[RPBE] W substituting for Al at the Σ5 (310)[001] symmetric tilt grain boundary in IrAl with the CsCl structure, one solute atom per 0.85 nm² (remark: not checked against measurements): E_seg at the most stable segregation site, relative to a substitutional site in bulk IrAl (negative if bound) = -2.04 eV